First-principles data

Calculations on K2CsBr3 [Immm] with LDA (remark: doubtful: it includes the strain energy of another functional's geometry) yield a ΔE relative to P-3m1 of 11.65 meV per atom. Calculations on AgScTe2 [R3m] with BEEF-vdW yield a ΔE relative to P-3m1 of -6.51 meV per atom. Calculations on Ag2SrSe2 [I4/mmm] with rSCAN (remark: doubtful: it includes the strain energy of another functional's geometry) yield a ΔE relative to P-3m1 of 74.93 meV per atom. With r²SCAN, we obtain for La2O3 [R-3] a ΔE relative to P-3m1 of 101.6 meV per atom.